DFT results

| Compound | Space group | Theory | Result |
|---|---|---|---|
| K3NaCr2O8 | P-3m1 | r²SCAN | mean Bader charge (K) 0.88 e; mean Bader charge (Na) 0.89 e; mean Bader charge (Cr) 2.17 e; mean Bader charge (O) -0.98 e |
| CaLaRh4 | F-43m | r²SCAN | permittivity at 633 nm (ε1) -14; permittivity at 633 nm (ε2) 19 |
| C10H12CdO8 | C2/c | r²SCAN+rVV10 | elastic constant (C46) 3.8 GPa |
| Y4CoGa12 | Im-3m | r²SCAN | electrons per atom (filled shells, Y 4d) 2.4; band centre from the Fermi level (filled shells, Y 4d) -2.70 eV; electrons per atom (filled shells, Co 3d) 8.0; band centre from the Fermi level (filled shells, Co 3d) -1.49 eV; electrons per atom (filled shells, Ga 4s) 1.1; band centre from the Fermi level (filled shells, Ga 4s) -6.27 eV |
| LaRh5Ge2 | Immm | r²SCAN | shear modulus 57.4 GPa; Young's modulus 155 GPa; Poisson ratio 0.35; density 9.89 g/cm³; hydrostatic bulk modulus 168 GPa; universal anisotropy index 0.63 |
| K5AuO2Se | P4/mmm | r²SCAN+rVV10 | calculated least direct gap with spin-orbit coupling 1.54 eV |
| Li2SrPbSb2 | P-3m1 | r²SCAN+rVV10 | mean Bader basin volume (Li) 4.0 Å³; mean Bader basin volume (Sr) 21.3 Å³; mean Bader basin volume (Pb) 30.1 Å³; mean Bader basin volume (Sb) 49.4 Å³ |
| Rh3PdIn4 | R-3m | r²SCAN | permittivity at 633 nm (ε1) -2.2; permittivity at 633 nm (ε2) 12 |
| Ba4SrTa3O12 | Im-3m | r²SCAN | interband ε2 (0.5 eV) 0.42; interband ε2 (0.75 eV) 0.00; interband ε2 (1 eV) 0.00; interband ε2 (1.25 eV) 0.13; interband ε2 (1.5 eV) 0.80; interband ε2 (2 eV) 0.22 |
| NaLi2ICl6 | P1 | r²SCAN+rVV10 | nearest neighbours (Li–Cl) 2.25 Å; nearest neighbours (I–Cl) 2.48 Å; nearest neighbours (Na–Cl) 2.70 Å |
| KTlBaCl6 | P-31c | r²SCAN+rVV10 | formation energy -1.89 eV/atom |
| Rb3CaMg2Br9 | P-3m1 | r²SCAN+rVV10 | volume 31.5 Å³/atom |